Simulation summary

compound & symmetry & method & remark & result \\
\hline
Zr$_{3}$Pd$_{2}$ & P4/mbm, no. 127 & r2SCAN & - & volume 19.8 Å³/atom \\
TiTaSn$_{4}$ & I4/mcm, no. 140 & r2SCAN & metallic, and in good metals electrons carry most of the heat & bulk over shear modulus 2.08; longitudinal sound speed 4.29 km/s; transverse sound speed 2.32 km/s; mean sound speed 2.59 km/s; Debye temperature 273 K; minimum lattice thermal conductivity 0.62 W/(m K) \\
ScNiRuZn & F$\bar{4}$3m, no. 216 & r2SCAN & - & interband ε2 (3 eV) 17; interband ε2 (5 eV) 8.5 \\
YSc$_{2}$Al & P4/mmm, no. 123 & r2SCAN & - & mean Bader charge (Y) 0.96 e; mean Bader charge (Sc) 0.67 e; mean Bader charge (Al) -2.31 e \\
Fe$_{3}$Ni$_{12}$Ru & P4/mmm, no. 123 & r2SCAN & - & formation energy -0.07 eV/atom \\
Ba2Zn7Ga & P-4m2 & r2SCAN & - & colour CIELAB (L*) 85; colour CIELAB (a*) -3; colour CIELAB (b*) 9; colour CIELAB (C*) 9 \\
Mg$_{3}$Au$_{2}$Sn & P4/mmm, no. 123 & r2SCAN & - & unscreened plasma energy of free electrons 8.49 eV; least unscreened plasma energy over polarisations 7.19 eV; lowest plasmon 10.24 eV; plasmonic quality −ε1/ε2 at 633 nm 2.3; sunlight absorbed by an opaque piece 15 %; daylight through a 10 nm film 25 % \\
Cs$_{3}$La$_{2}$YO$_{6}$ & C2/m, no. 12 & r2SCAN & - & electron density of states mass 1.2 m_e; effective density of conduction states at 300 K 3.2e+19 per cm³; distance to the next conduction band 1.02 eV; hole mass 3.3 m_e; hole density of states mass 6.0 m_e; effective density of valence states at 300 K 3.7e+20 per cm³ \\
Sr$_{2}$BiFeO$_{5}$ & Cmc2$_{1}$, no. 36 & r²SCAN+U shifted to the HSE06 gap & - & onset of direct absorption at 1 per μm 3.49 eV; computed onset above band gap 0.07 eV; onset of direct absorption at 10 per μm 3.99 eV; direct absorption at 589 nm 0.00 per μm; efficiency of an ideal solar cell 0.5 μm thick by direct absorption 1.3 % \\
WFeRhIr & I$\bar{4}$m2, no. 119 & r2SCAN & - & volume 13.9 Å³/atom \\
ZrCrSi$_{2}$ & Immm, no. 71 & r2SCAN & - & nearest neighbours (Si–Si) 2.37 Å; nearest neighbours (Cr–Si) 2.39 Å; nearest neighbours (Zr–Si) 2.77 Å \\
VPt$_{6}$Sn & P4/mmm, no. 123 & r2SCAN & - & electrons per atom (filled shells, V 3d) 3.7; band centre from the Fermi level (filled shells, V 3d) -2.51 eV; electrons per atom (filled shells, Pt 5d) 9.0; band centre from the Fermi level (filled shells, Pt 5d) -3.75 eV; electrons per atom (filled shells, Sn 5s) 1.4; band centre from the Fermi level (filled shells, Sn 5s) -8.45 eV \\
KSbTeO$_{6}$ & P312, no. 149 & r2SCAN & - & distance to the next valence band 0.02 eV \\
Cu2VBr6 & C2/c & r²SCAN+U+rVV10 & - & mean Bader basin volume (Cu) 14.0 Å³; mean Bader basin volume (V) 10.3 Å³; mean Bader basin volume (Br) 33.0 Å³ \\
AcRhTeO6 & P312 & r2SCAN & - & shear modulus 50.0 GPa; Young's modulus 134 GPa; Poisson ratio 0.34; density 7.11 g/cm³; hydrostatic bulk modulus 139 GPa; universal anisotropy index 0.91 \\
Cr$_{2}$MoO$_{8}$ & Cm, no. 8 & r²SCAN+U+rVV10 shifted to the HSE06 gap & - & refractive index at long wavelengths 2.34; electronic permittivity 5.50; refractive index at 589 nm 2.53; birefringence at long wavelengths 0.170; birefringence at 589 nm 0.278; Abbe number 6.7 \\